[r2SCAN] Ba2K2SCl4 (P2_1/c): density = 3.19 g/cm³, energy relative to competing phases = 29 meV atom⁻¹, cohesive energy = 4.04 eV atom⁻¹
[r²SCAN+rVV10] PtSnO4(CO2) (I4/m): density = 5.39 g/cm³, energy relative to competing phases = 91 meV atom⁻¹, cohesive energy = 5.07 eV atom⁻¹
[r²SCAN+U] InMnCuO4 (P2/m): density = 6.06 g/cm³, energy relative to competing phases = 31 meV atom⁻¹
[r²SCAN+rVV10] Sc2Te3 (R-3): density = 5.24 g/cm³, cohesive energy = 4.63 eV atom⁻¹; vs measured: Sc2Te3 (phase not stated): density = 5.29 g/cm³, cohesive energy = 4.38 eV per atom (heats of formation)
[r2SCAN] CoGe7 (R-3m): density = 6.00 g/cm³, energy relative to competing phases = 40 meV atom⁻¹, cohesive energy = 3.97 eV atom⁻¹, DOS(EF) = 0.13 per eV per atom
[r²SCAN+rVV10] Au2AgPb (Fm-3m): density = 14.74 g/cm³, energy relative to competing phases = 84 meV atom⁻¹, cohesive energy = 3.47 eV atom⁻¹, DOS(EF) = 0.16 per eV per atom
[r²SCAN+rVV10] PtSnO (P21/c): density = 11.46 g/cm³, energy relative to competing phases = 202 meV atom⁻¹, cohesive energy = 5.16 eV atom⁻¹, DOS(EF) = 0.24 per eV per atom
[r²SCAN+U] MoIn3O6 (R3): density = 7.05 g/cm³, energy relative to competing phases = 32 meV atom⁻¹
[HSE06] RuAg4O5 (P4/mbm): density = 7.35 g/cm³
[r2SCAN] NbSiTe (P4/nmm): density = 6.34 g/cm³, energy relative to competing phases = 31 meV atom⁻¹, cohesive energy = 5.01 eV atom⁻¹, DOS(EF) = 0.43 per eV per atom
[r2SCAN] AuFr (Pm-3m): density = 8.52 g/cm³, energy relative to competing phases = 8 meV atom⁻¹
[r2SCAN] TaGaO2 (Pmm2): density = 7.83 g/cm³, energy relative to competing phases = 42 meV atom⁻¹, cohesive energy = 6.28 eV atom⁻¹, DOS(EF) = 0.08 per eV per atom